surface-bound C2 on silicon-terminated tetragonal WSi2(112) | RPBE//rev-vdW-DF2 (remark: the same calculation in rev-vdW-DF2 missed its lab check) | formation energy (against CH4(g) and H2(g)): 4.61 eV
amorphous mixed oxide of indium, gallium and zinc in the atomic proportions 1:3:6, O atom (bonded to 2 Ga and 1 Zn at 1.79 to 2.34 Å), defect-free, quenched sample 2 | r²SCAN (remark: such values missed their lab check; a learned potential made the glass) | quadrupole coupling C_Q of ¹⁷O: 4.74 MHz | field-gradient asymmetry η: 0.87
AuAl2 (Fm-3m, cubic), fluorite-type structure, in shear on (001) along [100], other stresses relaxed | PBEsol | true shear stress (at 1.4% shear strain): 0.69 GPa | true shear stress (at 3.5% shear strain): 1.68 GPa | true shear stress (at 7% shear strain): 3.11 GPa | true shear stress (at 8.8% shear strain): 3.45 GPa | true shear stress (at 9.6% shear strain): 3.47 GPa
Mn substituting for Sc at the Σ5 (210)[001] symmetric tilt grain boundary in L12 Al3Sc, 2.68 solute atoms per nm² | r2SCAN + Landauer transport (remark: this method missed its lab check on pure metals' clean boundaries; what a magnetic solute adds depends strongly on the functional; may not be converged) | specific resistance added to the clean boundary's: 0.42 fΩ m² | specific resistance: 1.96 fΩ m² | mean electron reflection probability: 53.0 % | Landauer conductance per area: 0.2709 ×10¹⁵ S/m²